- AlAsGa2InSb3 (#8): r2SCAN volume per atom 28.8 Å3/atom
- Hg6S5Se (#25): r2SCAN+D4 (remark: doubtful: it includes the strain energy of another functional's geometry) formation energy per atom -0.23 eV per atom